DFT results

crystal & symmetry & functional & volume [Å³ per atom] \\
\hline
NbBe5 & P6/mmm & r²SCAN & 9.5 \\